With detailed balance with unit sticking on rev-vdW-DF2, we obtain for adsorbed Zn(C2H5)F on Ru(0001) (remark: this method missed its lab check on binding energies) a desorption rate constant at 200 °C, log10(k/s⁻¹) of 0.9, a desorption rate constant at 300 °C, log10(k/s⁻¹) of 3.5 and a desorption rate constant at 400 °C, log10(k/s⁻¹) of 5.3.
Calculations on MoHCp(CO)3 adsorbed on Mo(110) with detailed balance with unit sticking on rev-vdW-DF2 (remark: this method missed its lab check on binding energies; some starts fell apart, so it may be short-lived) yield a desorption rate constant at 200 °C, log10(k/s⁻¹) of -38.0, a desorption rate constant at 300 °C, log10(k/s⁻¹) of -27.7 and a desorption rate constant at 400 °C, log10(k/s⁻¹) of -20.6.